Within r²SCAN, interstitial C near the interface of SiO2 on 4H-SiC(1-100) (1.2 Å into the amorphous SiO2 from interface 2, bonded to 1 C + 3 Si at charge +2, bonded to 4 Si at charge -2) (remark: one site in one model; one charge is only metastable; includes a wider rearrangement of the stack; the defect moves or rebonds away from this site; the same calculation in HSE06 missed its lab check) is found to have a position of the -1/-2 charge transition level relative to the valence-band maximum of 4H-SiC of 2.77 eV.